## Mg5PtV12O36 (space group P-1)
G0W0 with the Bethe-Salpeter equation (from r2SCAN) results
theoretical optical gap E_opt from G_0W_0 plus the Bethe-Salpeter equation: 1.39 eV
theoretical excitonic binding energy entering the optical bandgap: 0.75 eV

## La4Y2O9 (space group C2/m)
G0W0 with the Bethe-Salpeter equation (from r2SCAN) results
remark: estimated for the indirect exciton, with the direct one at 5.31 eV
theoretical optical gap E_opt from G_0W_0 plus the Bethe-Salpeter equation: 5.09 eV

## ordered Hf0.5Ti0.5O2 (space group P-1)
G0W0 with the Bethe-Salpeter equation (from r2SCAN) results
remark: estimated for the indirect exciton, with the direct one at 4.40 eV
theoretical optical gap E_opt from G_0W_0 plus the Bethe-Salpeter equation: 4.28 eV
lab value: Hf0.5Ti0.5O2 (orthorhombic, Pbcn): optical gap 3.42 eV (nanostructure, nanocrystalline sputtered film, allowed indirect transition, optical transmission)